Simulation summary

| crystal | theory | remark | shortest adatom–Ta bond length at the global-minimum site [Å] | adatom height at the lowest-energy site, relative to the outermost atom of the clean surface [Å] | QTAIM (Bader) charge at the minimum-energy site [e] | abs(μ_spin) on the adatom (Hirshfeld, lowest site) [μB] |
|---|---|---|---|---|---|---|
| isolated Co adatom on Ta(110) under 3% biaxial compressive strain | r²SCAN+rVV10 | functionals disagree on its spin | 2.46 | 1.75 | -0.52 | 1.71 |